harmonic transition-state theory on optB88-vdW//rev-vdW-DF2 predicts that SiH(CH3)3* dissociation into SiH(CH3)2* and CH3* on Br-precovered Mo(110) (5.3 Br/nm²) (lateral cell area: 1.12 nm²) (remark: the same calculation in rev-vdW-DF2 missed its lab check on clean surfaces' barriers; the layer rearranges into a higher form than its reference, and a lower one may exist; any barrier to entering the layer is left out; only an estimate, as no saddle converged; may be too fast, as any rise to the separated fragments isn't counted) has a decadic logarithm of the reactive sticking coefficient at 300 °C in the absence of blocking by the layer of -8.1.